TaVO5 in No. 14 by r2SCANh => ΔHf -2.75 eV per atom
Sb4Si3O12 in No. 220 by r2SCAN+rVV10 => ΔHf -2.21 eV per atom
Fe2WAl in No. 225 by r²SCAN => ΔHf -0.11 eV per atom
BaCrO3 in No. 62 by r²SCAN => ΔHf -2.64 eV per atom
Sr2C3 in C2/m by r2SCAN+rVV10 => ΔHf -0.20 eV per atom
KLi3In4Te8 in No. 81 by r2SCAN+rVV10 => ΔHf -0.71 eV per atom
HgZn4TeSe4 in No. 44 by r2SCAN+rVV10 => ΔHf -0.65 eV per atom
In4AsP3 in Amm2 by r2SCAN+rVV10 => ΔHf -0.35 eV per atom